rVV10 run on gold difluoride [Cmce, #64], 2D slab, 1 layer finished: vacuum work function = 6.8 eV
GGA-PBEsol run on BaAuO₂ [P6₃/mmc, #194], (11-20)-oriented surface, 10.5 Å film finished: vacuum work function = 4.5 eV
DFT-LDA run on Zr₂Ni₄ZnAl [P-3m1, #164], (10-10)-oriented surface, 3.5 Å film finished: vacuum work function = 3.8 eV
GGA-PBEsol run on ErOs₂Si₂ [I4/mmm, #139], (100)-oriented surface, 6.2 Å film finished: vacuum work function = 4.4 eV